{"formula": "diffusion of the interstitial N along the coincidence interface of Al3Sc(111) with Si-terminated 3C-SiC(111)", "case": "matched at 4:13 surface cells, rotated by 13.9°, SiC strained by 4.1% and 4.1%", "xc": "r2SCAN", "remark": "this method missed its lab check; an idealized interface", "migration barrier along [10-1] [eV]": 2.48, "migration barrier along [-12-1] [eV]": 2.48, "excess migration barrier over bulk for the easiest direction [eV]": 1.41, "migration barrier in the easiest direction minus the bulk's, plus the segregation energy [eV]": -0.45}
{"formula": "rocksalt MgO", "case": "mercury-on-magnesium substitution, q = 0", "xc": "r2SCAN", "remark": "such values missed their lab check", "ΔEB(O 1s) relative to the perfect crystal (initial state, mean of 6 atoms 2.3 Å from the defect centre) [eV]": 0.17}
{"formula": "CH3CHI adsorbed on Ir(111) already carrying 11.6 F adatoms per square nanometre", "case": "supercell area of 1.03 nm²", "xc": "rev-vdW-DF2", "net adsorbate charge (Bader partitioning of the electron density) [e]": 0.65, "work function shift upon adsorption [eV]": -1.48, "top harmonic vibrational frequency of the adsorbed species [1/cm]": 3067}
{"formula": "V_O + H near the interface of a-ZrO2 on a-Al2O3", "case": "in the amorphous ZrO2, 0.6 Å away from interface 1", "xc": "HSE06", "remark": "one site in one model; a lower structure may be missing; the passivant doesn't stay bonded at the defect; includes a wider rearrangement of the stack; its depth differs with its charge; not checked against measurements", "H binding energy at fixed charge state q = +2 (free-atom reference, positive = bound) [eV]": 1.14}
{"formula": "Si–H oxidation reaction between SiH2(OH)-H and H2O2 in water", "case": "multistep oxidation in 1 M etchant with 3 extra explicit solvent waters", "xc": "ωB97M-V/C-PCM//B3LYP-D4", "remark": "this method missed its lab check; the change with temperature is unreliable", "per-bond log10 TST rate (rate in s⁻¹) for 1 M etchant at T = 80 °C": -5.4}
{"formula": "Ag", "sg": "Fm-3m", "case": "Cu on Ag's site at the coherent twin boundary on (111)", "xc": "r2SCAN (VASP)", "remark": "this method missed its lab check; no larger than its uncertainty", "change in fault energy per 1% of sites, estimated for a dilute random solid solution [mJ/m²]": -0.1}
{"formula": "HF2⁻-induced cleavage of the Si-C bond of SiF3-CH2NH2 in water (cluster model of an as-deposited or plasma-treated low-k film)", "case": "3 additional explicit water molecules, 1 M etchant, associative mechanism", "xc": "ωB97M-V/C-PCM//B3LYP-D4", "remark": "this method missed its lab check", "free energy of activation ΔG_act (25 °C, max. rise from reactants or any prior minimum) [kJ/mol]": 122.0, "per-bond log10 TST rate (rate in s⁻¹) for 1 M etchant at T = 25 °C": -8.6}
{"formula": "Ge-N cleavage by aqueous OH⁻ etchant on surface-oxidized Ge nitride (surface cluster model GeF3-NH2)", "case": "3 additional explicit water molecules, 1 M etchant, associative mechanism", "xc": "ωB97M-V/C-PCM//B3LYP-D4", "remark": "this method missed its lab check; in ωB97M-V/SMD it lies below a neighboring minimum, so is no barrier from that side", "relative free energy of TS2 at 25 °C (Ge-O bond formation, separated reactants taken as zero) [kJ/mol]": -79.0}
{"formula": "MoSSe homobilayer with atomic sequence S-Mo-Se-Se-Mo-S from the bottom, on the sliding pathway from AbA BcB to AbA CaC", "case": "1 GPa pressure applied perpendicular to the layers, first letter is the lowest site, anion sites in capitals", "xc": "LDA", "remark": "the same calculation in r2SCAN+rVV10 missed its lab check", "width of a shear domain wall in the Frenkel–Kontorova model [nm]": 3.13}
{"formula": "amorphous In2O3 (a-In2O3)", "case": "O atom (bonded to 4 In at 2.12 to 2.28 Å) (the lower in coupling of 2 such), defect-free, melt-quenched sample 7", "xc": "HSE06 on r2SCAN geometries", "remark": "such values missed their lab check; a learned potential made the glass", "nuclear quadrupole coupling constant C_Q of ¹⁷O [MHz]": 1.62}
{"formula": "IrAl", "sg": "Pm-3m", "case": "free-standing 2 nm diameter [111] nanowire, 122 atoms per repeat, as Al61Ir61, 300 K, current along the wire", "xc": "RPBE on rescaled r2SCAN geometries", "remark": "not checked against measurements", "ballistic conductance [G₀]": 9.39, "G_ballistic/A [×10¹⁵ S/m²]": 0.225, "Sharvin conductance per unit area relative to the bulk value": 0.692, "fraction of bulk conductivity at the same constant scattering time": 0.281}
{"formula": "amorphous InGaZnO_x (In/Ga/Zn molar ratio 1/3/2)", "case": "O atom (bonded to 1 In and 2 Ga; 2.95 Å from the defect) at an O vacancy holding one H (charge +1; as H on metal; the missing O was bonded to 2 Ga and 1 Zn; nearest metals Ga at 1.8 Å, Zn at 2.0 Å, Ga at 2.8 Å, Zn at 3.3 Å and Ga at 3.5 Å)", "xc": "LAK on r2SCAN geometries", "remark": "such values missed their lab check; a learned potential made the glass; includes a lasting rearrangement of the glass", "nuclear quadrupole coupling constant C_Q of ¹⁷O [MHz]": 4.99}
{"formula": "diamond (C)", "case": "substitutional oxygen, q = -1, point group Cs, approximately C_2v", "xc": "PBEsol at r2SCAN's lattice", "⟨d(O–C)⟩ over 2 C neighbors of the defect O [Å]": 1.411}
{"formula": "Ge(111), with one H on each top Ge atom", "case": "etch step (*Ge)2Ge(OH)2 + H2O(g) + H2O(g) → (*Ge)Ge(OH)3 + *GeH + H2O(g) (H2O breaking the Ge-Ge back bond, with a second H2O as the proton's relay; once the site has reacted with 1 H2O), 1.25 nm² cell", "xc": "HSE06-D3(BJ)//r2SCAN+rVV10 with a ωB97M-V cluster correction", "remark": "not checked against measurements", "combined adsorption energy E_ads of both molecules in the pre-reaction complex (negative if favourable) [eV]": -0.93, "net energy change from isolated reactants to isolated products [eV]": 0.25, "energy of the adsorbed products relative to the separated reactants [eV]": -0.16, "desorption energy of the gas-phase product [eV]": 0.41}
{"formula": "monoclinic ZrO2", "sg": "P21/c, #14", "case": "yttrium-aluminum pair (Y_{Zr}–Al_{Zr}), charge -2, atom: Al with 6 O at 1.87 to 2.11 Å, part of the defect", "xc": "PBEsol ΔSCF on r2SCAN geometries", "remark": "such values missed their lab check, which had only other elements", "Al 2p core-level binding energy shift relative to substitutional Al on the Zr site in charge state -1 [eV]": -0.32}
{"formula": "amorphous In-Ga mixed oxide with a molar In-to-Ga ratio of 1:2", "case": "O atom (of those within 4 Å) whose 1s level changes most at an O vacancy (charge +2)", "xc": "LAK on r2SCAN geometries", "remark": "such values missed their lab check; a learned potential made the glass; some sites include a lasting rearrangement of the glass", "average absolute ¹⁷O quadrupole coupling constant C_Q for the 6 sites where O is bonded to 2 In and 2 Ga [MHz]": 1.68, "average absolute ¹⁷O quadrupole coupling constant C_Q for the 16 sites where O is bonded to 1 In and 2 Ga [MHz]": 4.99}
{"formula": "bare Al(111)", "case": "ordered monolayer of the phosphonic acid C6H2F5O3P (R-PO(OH)2 → RPO3H* + ½ H2, R = pentafluorophenyl), 3.63 molecules per nm², 2 per cell", "xc": "optB88-vdW on rev-vdW-DF2 geometries", "remark": "not checked against measurements; noisy by about 0.05 eV", "Φ_bare [eV]": 4.21}
{"formula": "baddeleyite-type HfO2", "case": "hydrogen-sulfur pair (H_{i}–S_{O}), O site in a shell of 3 Hf, mean radius 2.08 Å, charge states +3 and +2 with net moments of 0 μB and 1 μB respectively", "xc": "HSE06", "remark": "it has rearranged away from the named sites; one charge is never the lowest (negative U)", "(+3/+2) defect level above the top of the valence band [eV]": 2.33, "(+3/+2) defect level below the bottom of the conduction band [eV]": 3.39}
{"formula": "clean 4H-SiC(11-20) after uptake of 0.9 HF/nm²", "case": "1.07 nm² supercell", "xc": "r2SCAN+rVV10", "remark": "from a provisional projection", "mean ICOHP of the intact C–Si back bonds before modification, for surface C bonded to 1 H of the added atoms [eV]": -8.53, "bond-averaged ICOHP for intact back bonds from surface C with 1 added H to neighboring Si, after modification [eV]": -7.29}
{"formula": "wurtzite ZnO", "case": "platinum-on-zinc substitution, q = -1, S = 1/2, Pt relaxed off-site, no electron-phonon scattering, defect density 1e20 cm⁻³", "xc": "HSE06 (partly with r2SCAN force constants) + T-matrix and Boltzmann transport", "remark": "the same calculation in r2SCAN missed its lab check on dopants that give free carriers; the defect's scattering is probably a little low; leaves out scattering by the defect's spin or reorientation; the longest shear waves are probably too slow", "mean phonon-defect scattering rate τ⁻¹ at 0.5 THz from the force-constant perturbation VK alone [ns⁻¹]": 0.083, "mean phonon-defect scattering rate τ⁻¹ at 1 THz from the force-constant perturbation VK alone [ns⁻¹]": 1.6}
{"formula": "rhombohedral perovskite LaAlO3", "case": "calcium-on-lanthanum substitution, ground-state configuration in each charge state", "xc": "HSEsol", "remark": "rough, as the host's stress is far from linear; the supercell may bias an open shell's anisotropy; not checked against measurements", "strain derivative of the defect formation energy, dE_f/dε, for biaxial tension in the (001) plane, q = +1, EF at the VBM [meV/%]": 6, "dE_f/dε for uniaxial stress ∥ [100] (ε > 0 in tension, q = +1, EF = E_VBM, min. over orientations) [meV/%]": -57, "maximum strain derivative of the defect formation energy over orientations, uniaxial tension along [100], charge state +1, Fermi level at the VBM [meV/%]": 30}
{"formula": "aqueous cleavage of the Al-N bond of Al(OH)2(H2O)-NHAl(OH)2(H2O) (a cluster model of AlN) by NH2OH (by its O)", "case": "3 additional explicit water molecules, 1 M etchant, pathway in which the metal first binds the incoming group", "xc": "LC-ωPBE-D3(BJ)/SMD//B3LYP-D4", "remark": "this method missed its lab check; includes the metal's uptake of water; the metal may hold too few waters; forms with a further bridge, which can be much lower, were left out", "relative Gibbs energy of the pre-reactive complex (25 °C, separated reactants as zero) [kJ/mol]": -23.3, "relative Gibbs energy of TS1 (Al-O formation, 25 °C, separated reactants taken as zero) [kJ/mol]": 18.8, "Gibbs free energy of the product complex relative to the separated reactants at 25 °C [kJ/mol]": -59.9}
{"formula": "the reaction Mo(NH3)P* → Mo(NH3)* + P* on Mo/N-terminated β-Mo2N(001)", "xc": "optB88-vdW//rev-vdW-DF2", "remark": "this method puts whole depositions too far uphill", "reaction energy at infinite separation of the adsorbed species [eV]": 0.11}
{"formula": "amorphous InGaZnO_x (In/Ga/Zn molar ratio 5/1/6)", "case": "Zn atom (bonded to 5 O; to 6 O without the defect; 2.72 Å from the defect) at an O vacancy (charge 0; the missing O was bonded to 2 In and 2 Zn; nearest metals In at 1.6 Å, In at 1.9 Å, Zn at 2.3 Å, Zn at 2.7 Å and Zn at 2.9 Å)", "xc": "LAK on r2SCAN geometries", "remark": "such values missed their lab check; a learned potential made the glass", "⁶⁷Zn quadrupolar coupling constant C_Q [MHz]": -21.9}
{"formula": "H diffusion along the coincidence interface of Ru(0001) with TiN(001)", "case": "16:11 supercell match, relative rotation 4.3°, with the strain (3.1% and -0.2%) applied to TiN", "xc": "PBEsol", "remark": "the same calculation in r2SCAN missed its lab check; an idealized interface", "relative stability of substitutional H (energy above the lowest-energy H state there) [eV]": 0.18, "relative energy of interstitial H, referenced to the most stable H state there [eV]": 0.00}
{"formula": "InGaZnO4 (R3m) with [Hf_In] = 4.9×10²⁰ cm⁻³ (4% of all In sites)", "case": "Ga and Zn separated into different layers, periodic neutral dopants, undoped r2SCAN lattice parameters, site sym. 3m, w/o SOC", "xc": "LAK on r2SCAN geometries", "remark": "not checked against measurements; another form is close in energy, and other methods may prefer it", "penetration of the Fermi level into the conduction band of the impurity-free host with as many electrons in a uniform positive background [eV]": 0.763}
{"formula": "fluorinated α-Al2O3(0001), with 15.3 bridging F per nm²", "case": "band of the antisymmetric Al-F stretch of F bonded to two Al (mixed with the Al-F stretch of F bonded to two Al; the higher in wavenumber of 2 such; 2 modes per cell), 1.4 nm² surface cell", "xc": "PBEsol", "remark": "not checked against measurements", "infrared intensity I⊥ (per cell, field perpendicular to the surface plane) [km/mol]": 57}
{"formula": "diamond cubic Si", "sg": "Fd-3m, #227", "case": "bismuth-vacancy complex (V_{Si}–Bi_{Si}), charge +1, spin 1, about Cs symmetry, nucleus: Si with 3 Si at 2.34 to 2.37 Å and 1 Bi at 2.77 Å, 4.52 Å from the atom with the most spin", "xc": "HSE06", "remark": "the ground state is unsure; rough, as it's sensitive to the k-mesh; the isotropic part lacks core polarization", "²⁹Si Fermi contact term [MHz]": -3.62, "A_dip(²⁹Si) (A∥ = A_iso + 2A_dip) [MHz]": -1.63}
{"formula": "Si at a Σ = 13 (510)[001] symmetric tilt GB in face-centred cubic Cu", "case": "areal solute density 1/0.98 nm⁻²", "xc": "RPBE", "remark": "only its sign in r2SCAN was checked against measurements", "Rice-Wang change in cleavage work per impurity atom (negative when embrittling), impurity left in place on cleavage [eV]": 0.06}
{"formula": "amorphous In-Ga-Zn oxide (In:Ga:Zn = 1:1:4)", "case": "O atom (bonded to 1 In and 3 Zn; 3.74 Å from the defect) at interstitial H (charge -1; as a hydroxyl; nearest metals Zn at 2.3 Å, Zn at 2.5 Å, Zn at 2.5 Å, Zn at 2.6 Å and Zn at 2.9 Å)", "xc": "LAK on r2SCAN geometries", "remark": "such values missed their lab check; a learned potential made the glass; metals trap two of the electrons, and in HSE06 such forms are almost never as stable as charge +1; includes a lasting rearrangement of the glass", "nuclear quadrupole coupling constant C_Q of ¹⁷O [MHz]": -1.81}
{"formula": "CNC(CH3)NC(ads) → CNC(CH2)NC(ads) + H(ads) on the Ni(111) surface", "xc": "optB88-vdW//rev-vdW-DF2", "remark": "not checked against measurements", "reaction energy at infinite separation of the adsorbed species [eV]": 0.65}
{"formula": "amorphous In-Zn mixed oxide with a molar In-to-Zn ratio of 1:3", "case": "O atom (bonded to 4 Zn; 2.63 Å from the defect) at an O vacancy holding one H (charge -1; as H on metal; the missing O was bonded to 1 In and 3 Zn; nearest metals In at 1.7 Å, Zn at 1.9 Å, Zn at 2.0 Å, Zn at 2.2 Å and Zn at 3.1 Å)", "xc": "r2SCAN", "remark": "not checked against measurements; a learned potential made the glass; it may ionize in a larger cell; metals trap two of the electrons, and in HSE06 such forms are almost never as stable as charge +1; without the cell's charged background, about 0.2 eV higher per unit of positive charge; with the core hole its sign may differ", "ΔEB(O 1s, initial state) with respect to the pristine-film O average [eV]": 0.24, "change in the atom's initial-state O 1s binding energy on introducing the defect [eV]": 0.26}